Computed values

the gas-phase ligand exchange TaBr5 + Al(N(CH3)2)3 → Ta(N(CH3)2)Br4 + Al(N(CH3)2)2Br | r2SCAN-D4//ωB97X-D3(BJ) (remark: not checked against measurements) | ΔrH(298 K) -77.8 kJ/mol
gas-phase ligand exchange between Ta(CH3O)2(CH3)3 and Al(CH3)3 to form Ta(CH3O)(CH3)4 and Al(CH3O)(CH3)2 | PW6B95-D3(BJ)//ωB97X-D3(BJ) (remark: not checked against measurements) | ΔrH(298 K) 63.0 kJ/mol
gas-phase abstraction MoH2(EtCp)2 + NH2 → MoH(EtCp)2 + NH3 | PW6B95-D3(BJ)//ωB97X-D3(BJ) (remark: the same calculation in ωB97M-V missed its lab check on transition metals' reaction enthalpies) | ΔrH(298 K) -166.3 kJ/mol
the gas-phase abstraction Ru(Me-amd)2(CO)2 + OH → Ru(CH3NC(CH3)NCH2)(Me-amd)(CO)2 + H2O, Me-amd: N,N'-dimethylacetamidinate | PW6B95-D3(BJ)//ωB97X-D3(BJ) (remark: the same calculation in ωB97M-V missed its lab check on transition metals' reaction enthalpies) | ΔrH(298 K) -141.7 kJ/mol
the gas-phase insertion MoCl5 + SiHCl → Mo(SiHCl2)Cl4 | PW6B95-D3(BJ)//ωB97X-D3(BJ) (remark: the same calculation in ωB97M-V missed its lab check on transition metals' reaction enthalpies; an atom bridges the metal and another atom in the product) | ΔrH(298 K) -255.5 kJ/mol
the gas-phase protolysis Ti(NH2)2I2 + NH3 → Ti(NH2)3I + HI | ωB97M-V//ωB97X-D3(BJ) (remark: this method missed its lab check on transition metals' reaction enthalpies) | ΔrH(298 K) 58.4 kJ/mol | reaction Gibbs free energy (T = 100 °C, p = 1 bar) 60.8 kJ/mol | reaction Gibbs free energy (T = 200 °C, p = 1 bar) 60.7 kJ/mol | reaction Gibbs free energy (T = 300 °C, p = 1 bar) 60.2 kJ/mol | reaction Gibbs free energy (T = 400 °C, p = 1 bar) 59.5 kJ/mol
gas-phase protolysis Mo((CH3)3CN)2(N(CH3)2)2 + CH3OH → Mo((CH3)3CN)2(N(CH3)2)(CH3O) + HN(CH3)2 | ωB97M-V//ωB97X-D3(BJ) (remark: this method missed its lab check on transition metals' reaction enthalpies) | ΔrH(298 K) -26.0 kJ/mol | reaction Gibbs free energy (T = 100 °C, p = 1 bar) -27.9 kJ/mol | reaction Gibbs free energy (T = 200 °C, p = 1 bar) -28.4 kJ/mol | reaction Gibbs free energy (T = 300 °C, p = 1 bar) -28.9 kJ/mol | reaction Gibbs free energy (T = 400 °C, p = 1 bar) -29.4 kJ/mol
abstraction SiH3N(CH3)2(g) + O(g) → SiH3N(CH2)(CH3)(g) + OH(g) | PW6B95-D3(BJ)//ωB97X-D3(BJ) | ΔrH(298 K) -49.6 kJ/mol
the gas-phase abstraction Cu(P(CH3)3)Cp + H → Cu(P(CH2)(CH3)2)Cp + H2 | r2SCAN-D4//ωB97X-D3(BJ) (remark: the same calculation in ωB97M-V missed its lab check on transition metals' reaction enthalpies) | ΔrH(298 K) -33.1 kJ/mol
IrCl(CO)2 + N2O → IrOCl(CO)2 + N2 (O transfer, gas phase) | r2SCAN-D4//ωB97X-D3(BJ) (remark: the same calculation in ωB97M-V missed its lab check on transition metals' reaction enthalpies; a ground state's spin is unsure; strong spin-orbit coupling is left out) | ΔrH(298 K) -42.9 kJ/mol
protolytic elimination of HF from RuOF4 + HCOOH to form RuO(HCOO)F3 in the gas phase | ωB97M-V//ωB97X-D3(BJ) (remark: this method missed its lab check on transition metals' reaction enthalpies) | ΔrH(298 K) -16.5 kJ/mol | reaction Gibbs free energy (T = 100 °C, p = 1 bar) -5.3 kJ/mol | reaction Gibbs free energy (T = 200 °C, p = 1 bar) -2.6 kJ/mol | reaction Gibbs free energy (T = 300 °C, p = 1 bar) -0.2 kJ/mol | reaction Gibbs free energy (T = 400 °C, p = 1 bar) 2.1 kJ/mol
gas-phase protolysis YCp3 + HCOOH → Y(HCOO)Cp2 + CpH | PW6B95-D3(BJ)//ωB97X-D3(BJ) (remark: the same calculation in ωB97M-V missed its lab check on transition metals' reaction enthalpies) | ΔrH(298 K) -65.3 kJ/mol
Sn(N(CH3)2)4 + Si2H6 → Sn(N(CH3)2)3(SiH3) + SiH3N(CH3)2 (silylation, gas phase) | ωB97M-V//ωB97X-D3(BJ) (remark: not checked against measurements) | ΔrH(298 K) -69.5 kJ/mol | reaction Gibbs free energy (T = 100 °C, p = 1 bar) -82.7 kJ/mol | reaction Gibbs free energy (T = 200 °C, p = 1 bar) -86.1 kJ/mol | reaction Gibbs free energy (T = 300 °C, p = 1 bar) -89.3 kJ/mol | reaction Gibbs free energy (T = 400 °C, p = 1 bar) -92.5 kJ/mol
gas-phase abstraction Mo((CH3)3CN)2Cl2 + H → Mo((CH3)3CN)2Cl + HCl | ωB97M-V//ωB97X-D3(BJ) (remark: this method missed its lab check on transition metals' reaction enthalpies) | ΔrH(298 K) -30.6 kJ/mol | reaction Gibbs free energy (T = 100 °C, p = 1 bar) -51.4 kJ/mol | reaction Gibbs free energy (T = 200 °C, p = 1 bar) -56.9 kJ/mol | reaction Gibbs free energy (T = 300 °C, p = 1 bar) -62.1 kJ/mol | reaction Gibbs free energy (T = 400 °C, p = 1 bar) -67.1 kJ/mol
gas-phase reaction between Nb(CH3)3Cl2 and SiCl2 yielding the insertion product Nb(SiCl2CH3)(CH3)2Cl2 | ωB97M-V//ωB97X-D3(BJ) (remark: this method missed its lab check on transition metals' reaction enthalpies) | ΔrH(298 K) -169.1 kJ/mol | reaction Gibbs free energy (T = 100 °C, p = 1 bar) -106.7 kJ/mol | reaction Gibbs free energy (T = 200 °C, p = 1 bar) -89.6 kJ/mol | reaction Gibbs free energy (T = 300 °C, p = 1 bar) -72.7 kJ/mol | reaction Gibbs free energy (T = 400 °C, p = 1 bar) -55.9 kJ/mol
gas-phase ligand exchange between RhF6 and BCl3 to form RhClF5 and BCl2F | PW6B95-D3(BJ)//ωB97X-D3(BJ) (remark: not checked against measurements) | ΔrH(298 K) -108.4 kJ/mol